Calculated properties

At the PBEsol on r2SCAN geometries level, vacancy-mediated germanium diffusion in TaN (space group #187) (occupying the N lattice site, associated with a missing N atom) (remark: the same calculation in r2SCAN missed its lab check; may not be converged with the cell's size) shows an activation energy of diffusion at a fixed vacancy concentration of 3.78 eV.

At the r2SCAN on r2SCAN+rVV10 geometries level, a surface N atom (bonded to 3 Al, and to Si of the adsorbate; 0.2 Å above the adsorbate-free surface's top heavy atom) beside reacted SiHCl3 (split into Cl2HSi (on Al and N) and Cl (on Al)) on clean AlN(10-10) surface (surface coverage 1.08 nm⁻²) (remark: other products may be lower) shows a Bader charge of N (ground state) of -2.36 e and a Bader charge of N (with the core hole, counting its charge) of -1.77 e.

According to PW6B95-D3(BJ)//ωB97X-D3(BJ) (ωB97X-V for some structures), the metathesis reaction WH(O)Cl3 + SiH4 → WH2(O)Cl2 + SiH3Cl in the gas phase (remark: not checked against measurements; part of the path wasn't followed, so the barrier may be higher) has an activation enthalpy at 298 K (from separated reactants, singlet path) of 62.6 kJ/mol.

According to a mean-field microkinetic model on optB88-vdW//rev-vdW-DF2 (worse than guessing on published processes), Ni2Si thermal ALD (Ni(PF3)4 → Si2H6) on Ni-terminated delta-Ni2Si(100) (b < a < c) (doses: 10 Pa for 2 s then 100 Pa for 10 s, with 5 s purges) (remark: this model missed its lab check; growth from the precursor alone may be false; saturation is unsure, as dense layers rebuild the surface; unlimited, CVD-like growth from an endless supply of gas, off the film's composition; not yet steady) has a net Ni growth per cycle (400 °C) of 0.69 atoms/nm² and a net Si growth per cycle (400 °C) of 1.4 atoms/nm².

At the r2SCAN ΔSCF on r2SCAN+rVV10 geometries level, a Si atom (in C4H13N2Si; bonded to H and 2 N, and to O of the surface) of the adsorbed product of the step O-H* + SiH(NMe2)3 → O-SiH(NMe2)2* + HNMe2 on (111) facet of In2O3 in the bixbyite structure, hydroxylated to 3.4 bridging OH per nm² (surface coverage 0.56 nm⁻²) (remark: its lab check passed, but had no case like this; the product may have lower forms) shows a core-level Si 2p3/2 binding energy (from the vacuum level of the adsorbate-free surface, calibrated to one measured line) of 105.70 eV.

At the r²SCAN level, an O atom (bonded to 1 In and 2 Ga; 2.92 Å from the defect) at an O vacancy (charge 0; the missing O was bonded to 1 In and 2 Ga; nearest metals Ga at 1.6 Å, In at 1.7 Å, Ga at 1.9 Å, Ga at 3.0 Å and Ga at 3.4 Å) in amorphous indium-gallium oxide (1:2 In:Ga) (remark: not checked against measurements; a learned potential made the glass; with the core hole its sign may differ) shows an initial-state O 1s binding-energy shift (relative to its element's mean in the defect-free film) of -0.14 eV and an initial-state O 1s binding-energy shift (relative to the same atom without the defect) of -0.09 eV.

At the HSE06 level, an N vacancy with 2 H atoms added near the interface between Si3N4 and Si(001) (distance from interface 1 into the amorphous Si3N4: 2.1 Å) (remark: one site in one model; a metastable level; this method missed its lab check) shows a transition level above valence band of Si (+1/0) of 0.53 eV.

According to rev-vdW-DF2, the reaction TaBr5* → TaBr4* + Br* on Al-terminated Al3Ta(110) precovered with 17.2 Al per nm² (1.4 nm² cell) (remark: the saddle has no imaginary mode on a rigid slab) has a Ta-Br distance in the transition state (breaking bond) of 3.46 Å and a zero-point correction to the forward barrier of 0.00 eV.

At the r2SCAN with HSE06 band edges level, Al on Sr's site in Aurivillius-phase SrBi2Ta2O9 (space group Cmc21) (in the growth that favours it most, with chemical potentials relative to the elements of -4.91 eV for Al and -5.01 eV for Sr) (remark: not checked against measurements) shows a formation energy with Fermi level at valence band top (charge +1) of -0.13 eV and a formation energy with Fermi level in mid gap of 1.76 eV.

At the ωB97X-D3(BJ) level, the homogeneous gas-phase protolytic reaction between Rh(NH2)2F4 and NH3 producing Rh(NH2)3F3 and HF shows a H-F distance (new bond in the second product) of 0.93 Å and a H-F Mayer bond order (new bond in the second product) of 0.97.

At the HSE06 level, a substitutional nickel impurity at the aluminum site in α-Al2O3 (charge 0, spin 1/2, about C1 symmetry, nucleus: Ni with 6 O at 1.87 to 2.01 Å, part of the defect and with the most spin) shows a net spin on the atom (in its Voronoi cell) of 0.873 electrons and a net d spin on the atom (in its PAW sphere) of 0.865 electrons.

At the RPBE on r2SCAN geometries level, a substitutional lithium impurity at the molybdenum site in AlMo3 (space group #223) (rich limits from the elemental reference phases or the onset of spontaneous vacancy formation, neglecting secondary compound phases) (remark: not checked against measurements) shows a solution energy (Mo-rich, Li from bulk Li) of 1.69 eV and a solution energy (Al-rich, Li from bulk Li) of 1.38 eV.

At the harmonic transition-state theory on optB88-vdW//rev-vdW-DF2 level, the reaction Ni(tmeda)(C2H4)Cl* → Ni(tmeda)Cl* + C2H4* on Ni(111) (tmeda: tetramethylethylenediamine) (remark: the same calculation in rev-vdW-DF2 missed its lab check on barriers; the path may rise further; only an estimate, as no saddle converged; further bonds break past the saddle) shows a log10 of the forward rate constant in s⁻¹ (200 °C) of 9.7, a log10 of the forward rate constant in s⁻¹ (300 °C) of 10.3, a log10 of the forward rate constant in s⁻¹ (400 °C) of 10.7 and a log10 of the backward rate constant in s⁻¹ (300 °C, per site at unit coverages) of 3.7.

At the DD-r2SCAN level, a substitutional magnesium dopant in cubic diamond (C) (total magnetization (μB): 1 for q = -1, 0 for q = -2) (remark: such values missed their lab check) shows a vertical emission energy if radiative (electron capture at charge -1) of 2.35 eV, a vertical photoionization energy (electron release from charge -2) of 2.66 eV, a vertical emission energy if radiative (hole capture at charge -2) of 2.92 eV and a vertical photoionization energy (hole release from charge -1) of 3.24 eV.

According to ωB97M-V/SMD//B3LYP-D4, the aqueous cleavage of the Ge-Si bond of Ge(OH)-Si at a corner of a ten-atom cage cut from silicon and capped with H, as on a (111) face, with Si elsewhere (a cluster model of SiGe) by HF (3 further explicit waters, etchant at 1 mol/L, a second alternative to the lowest path found, direct path with no adduct) (remark: this method missed its lab check; rough, as a constrained structure stands in for a saddle; ωB97M-V's barriers for Ge and SiGe are far above those from measured etch rates) has a Gibbs energy barrier at 25 °C (largest rise from the reactants or any minimum reached first) of 153.2 kJ/mol.

According to r2SCAN+rVV10, O2 adsorbed on β-Si3N4(10-10) with 4.5 NH2 and 4.5 NH per nm² (coverage 0.76 per nm², reacted: split into O (on Si) and NOH2 (with NH2 from the surface, unbound), 1 O-O bond opened) (remark: not checked against measurements; other products may be lower) has a reactive adsorption energy from the gas (negative if exothermic) of -0.24 eV.

According to PBEsol, SrF2 (space group #225) (C1 fluorite lattice, fully relaxed shear along [110] on the (001) plane) has a true shear stress (at 21% shear strain) of 5.46 GPa.

According to r²SCAN, a free-standing [10-10] NW (diameter 1.66 nm) of MoP (space group #187) (84 atoms/cell, cell formula Mo42P42) (remark: magnetic here, unlike the bulk, perhaps spuriously; functionals differ widely on its moments) has a density of states at the Fermi level of 0.631 states/(eV atom).

According to r²SCAN, an O atom (bonded to 1 In and 2 Ga; to 2 In and 2 Ga without the defect; 3.87 Å from the defect) at an O vacancy holding two H (charge +2; as one H on metal and a hydroxyl; the missing O was bonded to 3 In and 1 Ga; nearest metals In at 2.0 Å, In at 2.2 Å, Ga at 2.4 Å, In at 2.8 Å and In at 3.8 Å) in amorphous indium-gallium oxide (1:1 In:Ga) (remark: not checked against measurements; a learned potential made the glass; without the cell's charged background, about 0.2 eV higher per unit of positive charge; with the core hole its sign may differ) has an initial-state O 1s binding-energy shift (relative to its element's mean in the defect-free film) of 0.15 eV and an initial-state O 1s binding-energy shift (relative to the same atom without the defect) of 0.25 eV.

According to r2SCAN+rVV10, the reaction Al* + F* + SiI4(g) → AlI* + SiFI3(g) at a top Al atom (originally bonded to 5 F) on α-AlF3(11-20) slab (1.39 nm^2 surface supercell) (remark: not checked against measurements) has a reaction energy of the ligand's uptake of -0.21 eV.

According to HSE06, polar orthorhombic Hf0.25Zr0.75O2 (space group 29) with cation-site Ga at 6.25% and compensating O vacancies on 1.56% of the O sublattice (fully relaxed, one Zr23Hf7Ga2O63 special quasirandom structure (SQS), single-domain, x_1 along the long axis and x_3 along P, with P referenced to fluorite) (remark: not checked against measurements) has a piezoelectric constant d33 of -0.8 pm/V, a piezoelectric constant d31 of -4.8 pm/V, a piezoelectric constant d32 of -2.7 pm/V, a piezoelectric constant d15 of -5.6 pm/V, a piezoelectric constant d24 of 11.4 pm/V and a piezoelectric constant d33,f of a clamped film (along c) of -2.82 pm/V.

According to harmonic transition-state theory on rev-vdW-DF2, the reaction Al(N(CH3)2)2(Cp)* → Al(N(CH3)2)(Cp)* + N(CH3)2* on Al-terminated NiAl(100) (remark: this method missed its lab check on barriers; an adsorbate's ring lies on the surface, and has nearly left its metal) has a log10 of the forward rate constant in s⁻¹ (200 °C) of 5.0, a log10 of the forward rate constant in s⁻¹ (300 °C) of 6.5, a log10 of the forward rate constant in s⁻¹ (400 °C) of 7.5 and a log10 of the backward rate constant in s⁻¹ (300 °C, per site at unit coverages) of 4.0.

According to RPBE//r2SCAN+rVV10, the reaction O-H* + Si(NMe2)4 → O-Si(NMe2)3* + HNMe2 (first ligand exchange) on α-cristobalite SiO2(101) surface with 4.9 single silanol groups/nm² (slab area 1.63 nm² per cell) (remark: not checked against measurements) has an adsorption energy before reaction (negative if bound) of 0.37 eV, a reaction energy (from the separated reactants to the separated products) of -0.54 eV, a reaction energy (from the separated reactants to the separated products, at the best site found) of -0.38 eV, a reaction energy (from the separated reactants to the adsorbed products, before desorption) of -0.39 eV and a desorption energy of the gaseous product of -0.14 eV.

At the HSE06 level, a regular Si atom (as a self-trapping site) near the interface of SiO2 on the polar faces of 4H-SiC (model 3) (amorphous SiO2 on 4H-SiC(000-1) (C face), interface no. 2, 1.9 Å from the interface into the SiO2, site with 4 O nearest neighbours) (remark: one site in one model) shows a net spin moment (charge state 0) of 0.00 μB.